Within Boltzmann equation in PET-MAD, on a structure that the potential relaxed and DFT didn't, LiTaO2 (P63/mmc) (temperature: 300) is found to have a directionally averaged lattice contribution to the thermal conductivity at 300 K (MLFF + BTE) of 22.09 W m-1 K-1, a largest principal value of the lattice thermal conductivity tensor at 300 K (machine learning interatomic potential, phonon BTE) of 29.30 W m-1 K-1, a lattice contribution to the thermal conductivity at 300 K, minimized over direction (Boltzmann equation, ML interatomic potential) of 7.68 W m-1 K-1, a highest-to-lowest directional ratio of lattice thermal conductivity κl at 300 K obtained by solving the BTE with a machine learning potential (MLP) of 3.81, a MLIP-BTE average κ_lat at 300 K with no isotope scattering of 22.16 W m-1 K-1 and a MLIP-BTE average phonon linewidth normalized by frequency at 300 K of 2.23 %.
a Nb2SnB(0001) slab (P63/mmc) was studied in PBEsol, where its work function equals 4.7 eV.